Computed values

Within r²SCAN, interstitial O in a non-crystalline In-Ga-Zn mixed oxide (In:Ga:Zn = 10:1:1 by moles of metal) (E_F at the CBM, referenced to ½O₂) (remark: a learned potential made the glass; not checked against measurements, and a related check on crystals missed) is found to have a formation energy standard deviation among defect sites, charge 0 of 0.20 eV.

a V_O+2H complex in a-InGaO (In:Ga = 1:5) (Fermi level at the conduction-band minimum, relative to ½O₂ and ½H₂) was studied in HSE06 (relaxed in HSE06) (remark: a learned potential made the glass; not checked against measurements), where its formation energy standard deviation among defect sites, charge +2 equals 0.49 eV.

O-site vacancy in 5:1 In:Sn amorphous oxide (cation atomic ratio) (E_F at the CBM, referenced to ½O₂) was studied in DD-PBE0 (remark: a learned potential made the glass; not checked against measurements), where its formation energy standard deviation among defect sites, charge +2 equals 0.68 eV.

O-site vacancy in 14:1 In:Si amorphous oxide (cation atomic ratio) (E_F at the CBM, referenced to ½O₂) was studied in HSE (remark: a learned potential made the glass; not checked against measurements), where its formation energy standard deviation among defect sites, charge +2 equals 0.71 eV.

Within HISS, F on O's site in amorphous Ga-Zn oxide (Ga:Zn = 1:1) (Fermi level at the conduction band minimum, against ½F2 and ½O2) (remark: a learned potential made the glass; not checked against measurements; some of its traps are shallow in r2SCAN, and may ionise in a larger cell) is found to have a formation energy standard deviation among defect sites, charge -1 of 0.42 eV.